monoclinic HfTiNi2 (space group P2_1/m, #11) was studied in r²SCAN, where its electronic density of states near the Fermi level (within about 0.2 eV) equals 0.610 states/eV per atom.
Within HSE, a neutral Se-on-S antisite (site 1 of 3) in Hg2Zn3S3Se2 (space group R3m) (40-atom cell) is found to have a calculated largest gap near E_F of 0.897 eV and a calculated energy gap between occupied and unoccupied states of 0.897 eV.
Within rVV10, Hf2TiTe6 (space group P-3m1) is found to have an electronic density of states near the Fermi level (within about 0.4 eV) of 0.399 states/eV per atom.
hexagonal Ni5Cu (space group P-6m2, #187) was studied in PBEsol+DMFT, where its maximum dynamically screened moment of a d shell in the paramagnetic state equals 0.328 μ_B, its maximum instantaneous local moment of a d shell equals 1.039 μ_B and its quasi-particle mass in units of the bare band mass equals 2.250.
Within HSE, monoclinic BeZn6S4Te3 (space group Cm, #8) is found to have a calculated largest gap near E_F of 2.002 eV and a calculated energy gap between occupied and unoccupied states of 2.002 eV.
Within GGA-PBEsol, the (001) surface of La5Ga2 (space group C2/c) (8.7 Å film) is found to have a γ_surf of 0.89 J/m².
Within HSE, Au substituting for Hg (site 1 of 3) in Ag4Hg3Sn2Se9 (space group P1) (1 in 6) (remark: doubtful: it includes the strain energy of another functional's geometry) is found to have an energy of substitution of 1.27 eV.
monoclinic K3NbO2SeS (space group Cm, #8) was studied in DSH, where its calculated energy gap equals 5.45 eV.